Computed values

When HgCd4S5 (space group I-4m2) is calculated with DFT (r2SCAN), the shear modulus is 17 GPa and the Young's modulus E is 45 GPa.

We ran DFT (r2SCAN) on Pt3Al (space group Pm-3m) and found that its shear modulus is 100 GPa and its Young's modulus E is 265 GPa.

When LuAlO3 perovskite is calculated with r2SCAN+rVV10, the shear modulus is 131 GPa and the Young's modulus E is 329 GPa.

We ran DFT (r2SCAN) on K2S (space group Fm-3m) and found that its shear modulus is 9.8 GPa and its Young's modulus E is 25.3 GPa.

When PdAu4In2 (space group I4/mmm) is calculated with DFT (r2SCAN), the shear modulus is 18 GPa and the Young's modulus E is 50 GPa.

We ran DFT (r2SCAN) on Li2BaSiTe4 (space group I-42m) and found that its shear modulus is 15 GPa and its Young's modulus E is 38 GPa.

We ran DFT (r2SCAN) on KAuSe (space group Cmcm) and found that its shear modulus is 7 GPa and its Young's modulus E is 19 GPa.

We ran r2SCAN+rVV10 on Bi2SnSe4 (space group R3m) and found that its shear modulus is 20 GPa and its Young's modulus E is 49 GPa.

When MgGa2SiN4 (space group I-42m) is calculated with r2SCAN+rVV10, the shear modulus is 111 GPa and the Young's modulus E is 279 GPa.

We ran DFT (r2SCAN) on TaAu3 (space group I4/mmm) and found that its shear modulus is 53 GPa and its Young's modulus E is 146 GPa.

When AsTeS2 (space group P1) is calculated with r2SCAN+rVV10, the shear modulus is 5 GPa and the Young's modulus E is 13 GPa.

When AgZn2GaS4 (space group I-4) is calculated with r2SCAN+rVV10, the shear modulus is 27 GPa and the Young's modulus E is 73 GPa.

When Na3MgHP2O8 (space group P-1) is calculated with r2SCAN+rVV10, the shear modulus is 48 GPa and the Young's modulus E is 121 GPa.

We ran DFT (r2SCAN) on Sc4PtTe (space group Pnma) and found that its shear modulus is 39 GPa and its Young's modulus E is 102 GPa.

When LiCa4B3N6 (space group Im-3m) is calculated with DFT (r2SCAN), the shear modulus is 53 GPa and the Young's modulus E is 132 GPa.

We ran r2SCAN+U on Cu6FeO8 (space group Fm-3m) and found that its shear modulus is 39 GPa and its Young's modulus E is 108 GPa.